Computed values

| Compound | Symmetry | System | Theory | Remark | K0 [GPa] |
|---|---|---|---|---|---|
| Cs2PbHgCl6 | Fm-3m | - | PET-MAD-S 1.6+D3(BJ) (machine-learned potential) | - | 29 |
| CoH₆Rb₃ | Fm3̄m | - | HSE06 | - | 25 |
| Fe₂Ga₂Ir₂VZr | P4̄m2 | - | MACE-MPA-0 (machine-learned potential) | - | 178 |
| AsFeP | P2/m | - | SevenNet-l3i5 (machine-learned potential) | - | 162 |
| C₅H₃I₂N | Fmm2 | - | rVV10 | - | 14 |
| F₆GaTl | R3̄ | - | SevenNet-0 (machine-learned potential) | - | 25 |
| MnSe₄TeZn₄ | I4̄ | using the Cd₄MnSe₄Te cell parameters | PBEsol | - | 24 |
| Al₂Au₂Cd₂Sr | R3̄m | - | PBEsol | - | 69 |
| Ag₂CaLa₂Se₆Sr | Pm | - | MACE-MPA-0 (machine-learned potential) | - | 44 |
| P₃RbZn₄ | R3̄m | using the KZn₄P₃ cell parameters | MACE-MPA-0 (machine-learned potential) | - | 51 |
| S₂Se₄SnZr₂ | P3m1 | - | rVV10 | - | 36 |
| In₂MgP₂ | P6₃/mmc | - | PBEsol | - | 62 |
| PdSeSi | Pca2₁ | - | PBEsol | - | 126 |
| C₃H₃IN₂O₃ | P2₁/m | - | rVV10 | - | 14 |
| AlPtRh₃ | Imm2 | - | SevenNet-l3i5 (machine-learned potential) | doubtful: it relaxed to a cell whose proportions differ from the given one's by over 8% | 217 |
| Ga₂Mg₃Pd₄ | P3̄m1 | - | PET-MAD-S 1.6 (machine-learned potential) | - | 104 |